Computed values

Within DFT-LDA, the Sr-Cu-Ga compound SrCu2Ga [R-3m, rhombohedral] is found to have a density of states N(E) averaged over approximately EF ± 0.2 eV of 0.476 states/eV per atom and a Fermi velocity averaged over the Fermi surface of 6.337 10⁵ m/s.